Computed values

Calculations on ScTaP (space group Pnma) with r²SCAN yield a real part of the dielectric function at 633 nm of 4.0 and an optical dielectric constant (imaginary part, 633 nm) of 23.
Calculations on PtSiBi (space group C2/m) with r²SCAN yield a real part of the dielectric function at 633 nm of 1.6 and an optical dielectric constant (imaginary part, 633 nm) of 25.
With r²SCAN, we obtain for Ag3BiO4 (space group P-43n) a real part of the dielectric function at 633 nm of 7.0 and an optical dielectric constant (imaginary part, 633 nm) of 2.0.
With r²SCAN, we obtain for TiAg3 (space group P4/nmm) a real part of the dielectric function at 633 nm of -17 and an optical dielectric constant (imaginary part, 633 nm) of 21.
With r²SCAN, we obtain for YAu4Al8Si (space group I4/mmm) a real part of the dielectric function at 633 nm of 0.54 and an optical dielectric constant (imaginary part, 633 nm) of 14.
With r²SCAN, we obtain for LuNiGe2 (space group Immm) a real part of the dielectric function at 633 nm of 4.5 and an optical dielectric constant (imaginary part, 633 nm) of 20.
With r²SCAN, we obtain for Y3Ir2PtSn3 (space group P-62m) a real part of the dielectric function at 633 nm of 4.9 and an optical dielectric constant (imaginary part, 633 nm) of 17.
With r²SCAN, we obtain for Ca3Ru2Ge4 (space group C2/m) a real part of the dielectric function at 633 nm of 2.3 and an optical dielectric constant (imaginary part, 633 nm) of 14.
With r²SCAN, we obtain for ZrRuIrSn (space group I-4m2) a real part of the dielectric function at 633 nm of 19 and an optical dielectric constant (imaginary part, 633 nm) of 20.
With r²SCAN, we obtain for Y5MgAg4 (space group P4/mmm) a real part of the dielectric function at 633 nm of -3.7 and an optical dielectric constant (imaginary part, 633 nm) of 9.5.
Calculations on MgPdAu2 (space group P4/mmm) with r²SCAN yield a real part of the dielectric function at 633 nm of -13 and an optical dielectric constant (imaginary part, 633 nm) of 16.
With r²SCAN, we obtain for Sr6CaSn3N2 (space group Cmmm) a real part of the dielectric function at 633 nm of 9.5 and an optical dielectric constant (imaginary part, 633 nm) of 9.8.